DFT results

formula & system & functional & remark & closest approach of the projectile to any H atom [Å] & closest approach of the projectile to any Si atom [Å] \\
\hline
clean Si(100) (p(2×2), buckled dimers) & one impact of a neutral 5 eV H atom, incident along the normal, on a line that passes 1.79 Å from Si at the top and 0.84 Å from Si 1.4 Å below the top, slab at 0 K & r²SCAN molecular dynamics & one trajectory, not a mean & 1.43 & 1.02 \\